{"formula": "amorphous InGaZnO4", "case": "O atom (bonded to 1 In, 1 Ga and 1 Zn; 3.63 Å from the defect) at interstitial H (charge -1; as a hydroxyl; nearest metals Zn at 2.5 Å, Ga at 2.6 Å, Ga at 2.6 Å, Zn at 2.7 Å and In at 3.0 Å)", "xc": "LAK on r2SCAN geometries", "remark": "such values missed their lab check; a learned potential made the glass; it may ionize in a larger cell; metals trap two of the electrons, and in HSE06 such forms are almost never as stable as charge +1; includes a lasting rearrangement of the glass", "¹⁷O quadrupole coupling C_Q (eQV_zz/h) [MHz]": 5.12}
{"formula": "amorphous In-Ga-Zn oxide (In:Ga:Zn = 1:3:2)", "case": "O atom (neighbours Ga at 1.82 Å (which has 4 O), Ga at 1.83 Å (4 O), Zn at 1.97 Å (4 O)), defect-free, quenched sample 5", "xc": "HSE06 ΔSCF on r2SCAN geometries", "remark": "not checked against measurements; a learned potential made the glass", "E_B(O 1s) − ⟨E_B(O 1s, defect-free film)⟩ [eV]": 0.36}
{"formula": "a shorted capacitor of wurtzite ZnO (0001) between Al(111) electrodes", "case": "8 cation planes thick, fcc Al strained to fit the film, single domain, planes counted from the interface that the polarization points away from", "xc": "r2SCAN+rVV10", "remark": "not checked against measurements; an electrode reconstructed; an interface reacted", "PDOS of cation plane 7 at the Fermi level [per eV per cation]": 0.043, "PDOS of cation plane 8 at the Fermi level [per eV per cation]": 0.13}
{"formula": "wurtzite AlN", "sg": "P63mc", "case": "Li on Al's site next to O on N's site, in its lowest form at each charge", "xc": "DD-r2SCAN", "remark": "the spin is unsure; not checked against measurements", "trace of the relaxation volume tensor for q = +1, E_F at the VBM [Å³]": 2.8, "defect relaxation volume in charge state +1 at E_F = E_CBM [Å³]": 9.9, "slope of defect formation energy vs. (001) biaxial tensile strain, charge state +1, Fermi level at VBM [meV/%]": 20, "rate of change of the formation energy with uniaxial-stress tensile strain along [100], q = +1, Fermi energy at the valence band edge, lowest value over orientations [meV/%]": -6, "max ∂E_form/∂ε for [100] uniaxial stress, tension positive, maximum taken over orientations, charge state q = +1, ε_F = VBM [meV/%]": 33}
{"formula": "bare Mo(110)", "case": "reaction MoO2Br2 → MoO2Br* + Br* at a full inhibitor layer of acetic acid (bound by AcOH → C2H3O* + O* + ½ H2; 3.9 per nm²), 1.54 nm² cell, gas at 10 Pa", "xc": "transition-state theory on rev-vdW-DF2//r2SCAN+rVV10", "remark": "not checked against measurements; an unconfirmed saddle; the product can fall back, so it assumes a further step that takes 1 s; with estimated vibrations", "base-10 logarithm of the per-site net rate in s⁻¹ at 250 °C, assuming no competing reactions": 1.6, "base-10 logarithm of the per-site net rate in s⁻¹ at 400 °C, assuming no competing reactions": -0.9, "base-10 logarithm of the per-site net rate in s⁻¹ at 550 °C, assuming no competing reactions": -3.3}
{"formula": "hydroxylated α-Al2O3(0001) slab carrying 15.3 bridging OH groups per square nanometer of surface", "case": "C atom (in C7H9Ru; bonded to 2 H and 2 C) of the adsorbed product of the step O-H* + Ru(EtCp)2 → O-Ru(EtCp)* + EtCpH, adsorbed at an areal density of 0.73/nm²", "xc": "PBEsol ΔSCF on r2SCAN+rVV10 geometries", "remark": "its lab check passed, but had no case like this; the product may have lower forms", "carbon 1s ionisation energy referred to the adsorbate-free surface's vacuum level after calibration against a single measured line [eV]": 289.39}
{"formula": "CClBr⁺ formation from gas-phase CClBrI (e⁻ + CClBrI → CClBr⁺ + I + 2e⁻)", "xc": "PBE0-D3(BJ)//ωB97X-D3(BJ)", "remark": "not checked against measurements", "thermodynamic threshold (T = 0 K) [eV]": 10.69}
{"formula": "IrH(PF3)4 adsorbed on Si-terminated IrSi(011) (axes b < a < c) precovered with 5.1 Cl per nm²", "case": "slab area 1.57 × 10⁻¹⁴ cm² per cell", "xc": "RPBE//rev-vdW-DF2", "remark": "a rough estimate, and no saddle", "energy required to push the molecule through the adsorbed layer, relative to the gas [eV]": 2.83}
{"formula": "amorphous SiO2 with 4.1 Si-CH3 groups/nm²", "case": "surface O atom (bonded to 2 Si; 1.6 Å below the surface's top heavy atom; one of 14 alike)", "xc": "r2SCAN+rVV10", "remark": "one small patch, and a learned potential made the glass", "d_min(O–Si) [Å]": 1.63, "longest O–Si bond length [Å]": 1.64}
{"formula": "splitting of chemisorbed CH3C(CH2)CH3 into adsorbed CH3C(CH2)CH2 and a hydrogen adatom on Si-terminated Mo3Si(110)", "xc": "harmonic transition-state theory on RPBE//rev-vdW-DF2", "remark": "the reactant is unbound in this method, so this means little", "log10 of the forward rate constant in s⁻¹ at 200 °C": 6.0, "log10 of the forward rate constant in s⁻¹ at 300 °C": 7.0, "log10 of the forward rate constant in s⁻¹ at 400 °C": 7.7}
{"formula": "oxidative attack of H2O2 on the Si–Si bond of Si(SiH3)2(OH)–SiH3 (a cluster representing silicon) in water", "case": "6 extra explicit H2O, [etchant] = 1 M, multistep oxidation pathway", "xc": "PBE0-D3(BJ)/SMD//B3LYP-D4", "remark": "this method missed its lab check", "largest free energy barrier at 25 °C measured from the reactants or any preceding minimum [kJ/mol]": 82.6, "log10(k_Eyring/s⁻¹) per bond at 25 °C with 1 mol/L etchant": -1.7}
{"formula": "epitaxial Al0.25Ga0.75N constrained to the in-plane lattice of its GaN(0001) substrate", "case": "Al atom (bonded to 3 N at 1.88 to 1.89 Å; 1.9 Å from the defect's centre; 1.0 Å into the Al0.25Ga0.75N from the interface at the N face (000-1) of GaN) at an N vacancy (charge 0; spin moment 1 μB; 0.9 Å into the GaN from the interface at the N face (000-1) of GaN) in a stack", "xc": "PBEsol ΔSCF on HSE06 geometries", "remark": "atoms' shifts narrowly missed their lab check; one small model of the interface; the alloy is an ordered stand-in; includes a move of the unpaired electrons, which photoemission may not show; the frozen core made Al's shifts 12% off in test molecules", "contribution of final-state effects to the aluminum 2p XPS peak shift from the mean position inside the Al0.25Ga0.75N without the defect [eV]": -0.63}
{"formula": "amorphous In-Ga-Zn oxide (In:Ga:Zn = 1:3:6)", "case": "O atom (bonded to 1 In, 1 Ga and 2 Zn at 1.93 to 2.15 Å), defect-free, quenched sample 4", "xc": "HSE06 on r2SCAN geometries", "remark": "such values missed their lab check; a learned potential made the glass", "¹⁷O quadrupole coupling C_Q (eQV_zz/h) [MHz]": -3.03}
{"formula": "amorphous indium-gallium oxide (2:1 In:Ga)", "case": "H on metal at an O vacancy holding two H (charge 0)", "xc": "HSE06 on r2SCAN geometries", "remark": "such values missed their lab check, which had only other elements; a learned potential made the glass", "mean magnitude of the ²H quadrupolar coupling constant C_Q over 4 sites [MHz]": 0.042, "magnitude of the ²H NQCC C_Q, lowest of 4 sites [MHz]": 0.031, "magnitude of the ²H NQCC C_Q, highest of 4 sites [MHz]": 0.056, "1σ spread in the magnitude of C_Q(²H) across 4 sites [MHz]": 0.011}
{"formula": "B-doped 3C-SiC (F-43m, 4.5×10²⁰ cm⁻³, 0.926% of Si sites substituted)", "case": "regularly spaced neutral dopants, constrained to the pristine r2SCAN cell, no SO coupling", "xc": "r2SCAN", "remark": "the same calculation in HSE06 missed its lab check", "computed shift in band-gap energy when the undoped host is given as many holes, balanced by a uniform negative background charge [eV]": 0.011, "hole optical mass in the jellium-doped pure host at equal carrier density [mₑ]": 0.683, "unscreened free-carrier plasma energy of the dopant-free host under p-type jellium doping to the same carrier concentration [eV]": 0.951}
{"formula": "a-Si3N4 surface at coverages of 4.3 nm⁻² for NH2 and 4.3 nm⁻² for NH", "case": "O atom (in CO2; bonded to C; accepting 2 H bonds from N) of reacted CO2 (turned into CH2NO2 (with NH2 from the slab, on Si)), adsorbed at an areal density of 0.86/nm²", "xc": "HSE06 ΔSCF on r2SCAN+rVV10 geometries", "remark": "not checked against measurements; one small patch, and a learned potential made the glass; the surface is metastable, as it has a lower form; other products may be lower", "E_B(O 1s) − E_B(O 1s, O bonded to C in CO2 gas) [eV]": -5.21}
{"formula": "H2Se adsorbed on bare NiAl(110)", "case": "coverage 1.08 per nm², intact", "xc": "RPBE", "remark": "at best metastable, as a reacted form is lower in r2SCAN+rVV10", "closest bonding distance of adsorbate Se to surface Ni [Å]": 2.51}
{"formula": "Al adatom on Li-terminated L12 Al3Li(100)", "case": "lowest-energy surface reconstruction found within the (1×1) cell", "xc": "RPBE", "remark": "not checked against measurements; its lowest form is Al on Li's site plus Li adatom; this form of the face wouldn't be stable in equilibrium", "effective formation energy (stoichiometric bulk reference, 300 °C) [eV]": 0.22}
{"formula": "gaseous FeH2(CO)4", "case": "name: tetracarbonyldihydridoiron", "xc": "ωB97M-V//ωB97X-D3(BJ)", "multiplicity of the most stable spin state": 1}
{"formula": "amorphous indium gallium zinc oxide (In:Ga:Zn = 3:1:1 in atomic ratio) with interstitial hydrogen", "case": "averaged over sites", "xc": "HISS", "remark": "a learned potential made the glass; not checked against measurements", "(+1/-1) transition level below the conduction band minimum (only hydride configurations counted for charge -1) [eV]": -0.80}
{"formula": "AlSb", "case": "P_Sb center, 1 × 10²⁰ neutral defects per cubic centimeter", "xc": "r2SCAN + T-matrix and Boltzmann transport", "remark": "this method missed its lab check", "lattice thermal conductivity at 300 K with a boundary scattering length of 20 nm [W m⁻¹ K⁻¹]": 4.60, "lattice thermal conductivity at 300 K with a boundary scattering length of 100 nm [W m⁻¹ K⁻¹]": 9.76, "lattice thermal conductivity at 300 K with a boundary scattering length of 1000 nm [W m⁻¹ K⁻¹]": 19.2}
{"formula": "SiH2 adsorbed on Si(100)-(2×1), with one Cl on each dimer atom", "case": "coverage 0.85 per nm², intact", "xc": "rev-vdW-DF2//r2SCAN+rVV10", "remark": "not checked against measurements; at best metastable, as a reacted form is lower in r2SCAN+rVV10", "adsorption energy, negative when adsorption is favourable [eV]": -0.91}
{"formula": "amorphous In2O3", "case": "In atom (neighbours O at 2.05, 2.13, 2.13, 2.28 and 2.28 Å; nearest metal In at 3.21 Å; 5.41 Å from the defect) at an O vacancy (charge +1; the missing O was bonded to 3 In; nearest metals In at 1.9 Å, In at 2.0 Å, In at 2.9 Å, In at 3.6 Å and In at 3.7 Å)", "xc": "r2SCAN", "remark": "not checked against measurements; a learned potential made the glass; it may ionize in a larger cell; this method's Ga and In couplings were 30 to 70% too small in two measured radicals; the isotropic part lacks core polarization; this form is never the stable one in HSE06", "a_iso(¹¹⁵In) [MHz]": 79.8, "¹¹⁵In HFCC (smallest-magnitude principal component) [MHz]": 78.6, "¹¹⁵In hyperfine interaction along the principal axis of second-strongest coupling [MHz]": 78.8, "¹¹⁵In hyperfine coupling tensor principal component (largest in magnitude) [MHz]": 81.9}
{"formula": "the reaction CH3CH2CH2C* → CH3CH2CHC* + H* on W(110)", "xc": "RPBE//rev-vdW-DF2", "remark": "not checked against measurements", "reaction energy with each species adsorbed separately [eV]": 0.00}
{"formula": "the reaction CH3OH* → CH3* + OH* on Si-terminated PtSi(011) (axes b < a < c)", "xc": "harmonic transition-state theory on r2SCAN+rVV10//rev-vdW-DF2", "remark": "the same calculation in rev-vdW-DF2 missed its lab check on barriers", "log10 of the forward rate constant in s⁻¹ at 200 °C": 6.3, "log10 of the forward rate constant in s⁻¹ at 300 °C": 7.6, "log10 of the forward rate constant in s⁻¹ at 400 °C": 8.5, "common logarithm of the rate constant of the back reaction in s⁻¹ per site, at 300 °C and unit coverages": -17.0, "log10 of the reactive sticking probability at 300 °C": -0.4}
{"formula": "WS2 (2H, freestanding monolayer, 4% biaxial tension) with W in place of one S atom", "xc": "rev-vdW-DF2", "most stable charge state for E_F at midgap [e]": 0.00}
{"formula": "amorphous In-Ga-Zn oxide (In:Ga:Zn = 3:1:2)", "case": "In atom (bonded to 4 O and 1 H; to 5 O without the defect; 2.02 Å from the defect) at an O vacancy holding one H (charge +1; as H on metal; the missing O was bonded to 3 In and 1 Zn; nearest metals Zn at 1.8 Å, In at 2.1 Å, In at 2.5 Å, In at 2.6 Å and Zn at 3.6 Å)", "xc": "r2SCAN", "remark": "not checked against measurements; a learned potential made the glass; without the cell's charged background, about 0.2 eV higher per unit of positive charge; with the core hole its sign may differ", "initial-state In 1s core-level binding energy shift relative to the In average in the defect-free film [eV]": 0.21, "change in the atom's initial-state In 1s binding energy on introducing the defect [eV]": 0.44}
{"formula": "a-SiN:H with 20 at.% H (Si44N62H26 model)", "case": "reaction Si-N + H2S → Si-SH + H-N of one molecule with one Si-N bond, one representative 1.77 Å bond, attacked Si coordinated by 1 H and 3 N, leaving N by 3 Si at 106° and 126° to that bond", "xc": "r2SCAN+rVV10", "remark": "not checked against measurements; the glass is a bond-switching model", "energy of the unreacted molecule adjacent to the bond vs. the isolated molecule and guest-free glass [eV]": 1.32}
{"formula": "LaF3(0001)", "case": "reaction La* + 3 F* + 2 HBr(g) → La vacancy + LaFBr2(g) + 2 HF(g) at a top La atom (originally bonded to 9 F), 1.33 nm² cell", "xc": "r2SCAN+rVV10", "remark": "this method missed its lab check on which materials etch", "ΔE_overall per atom removed [eV]": 6.21}
{"formula": "gas-phase ion-pair formation e⁻ + TaCl4(NEt2) → TaCl4⁻ + NEt2⁺ (rearranged) + e⁻", "xc": "ωB97M-V//ωB97X-D3(BJ)", "remark": "not checked against measurements; a ground state's spin is unsure", "thermodynamic threshold (T = 0 K) [eV]": 6.38}
{"formula": "Ga2O3", "sg": "C2/m", "case": "(-201) surface, β-gallia-type structure, axes b < c < a, β = 104°, 18.8 Å slab, relaxed in the 1×1 cell, a corrugated cut whose sides interlock by 0.03 Å, with Ga outermost on both sides", "xc": "r2SCAN", "remark": "on a k-mesh that may miss the band edges", "computed slab bandgap with surface states [eV]": 2.98}
{"formula": "OH⁻-mediated Ti–O bond scission in the TiO2 model cluster TiF3-OTi(OH)3 in water", "case": "hydrolysis in 1 M etchant with 3 extra explicit solvent waters", "xc": "ωB97M-V/SMD//B3LYP-D4", "remark": "this method missed its lab check; the metal has fewer neighbors than in many solids, so may react far more easily than its film; the metal may hold too few waters; ωB97M-V's barriers on metals are below measured ones; forms with a further bridge, which can be much lower, were left out", "largest free energy barrier at 25 °C measured from the reactants or any preceding minimum [kJ/mol]": 44.5, "log10(k_Eyring/s⁻¹) per bond at 25 °C with 1 mol/L etchant": 5.0}